Computed values

According to PBE+D3(BJ), the neutral point defect Asᵢ in ordered GaP₀.₅As₀.₅ (space group P3m1) (vs. pure elements, 36 atoms/cell) (remark: doubtful: it includes the strain energy of another functional's geometry) has a defect formation energy of 3.3 eV.
At the rSCAN level, Al8As3PSb4 (space group R3m) shows a calculated band gap of 0.8 eV.